First-principles data

Formula	Symmetry	Functional	Result
Fe1 Hf1 Sb1	P-62m, hexagonal	r²SCAN	average volume per atom 18 Å^3/atom
Cs2Sc2ZrSe6	C2/m	r2SCAN+rVV10	conduction-band effective mass 0.74 m0